Simulation summary

When an In atom (with a share of the trapped electrons; neighbours O at 2.08, 2.16 and 2.24 Å; nearest metal Zn at 2.68 Å; 1.25 Å from the defect) at an O vacancy (charge 0; the missing O was bonded to 2 In and 2 Zn; nearest metals In at 1.2 Å, Zn at 2.0 Å, In at 2.5 Å, Zn at 2.7 Å and Zn at 3.6 Å) in amorphous In-Zn-O with In:Zn = 1:5 is calculated with r2SCAN (remark: not checked against measurements; a learned potential made the glass; with the core hole its sign may differ), the initial-state In 1s core-level binding energy shift relative to the In average in the defect-free film is 0.31 eV and the initial-state In 1s core-level binding energy shift relative to the same atom in the defect-free structure is 0.08 eV.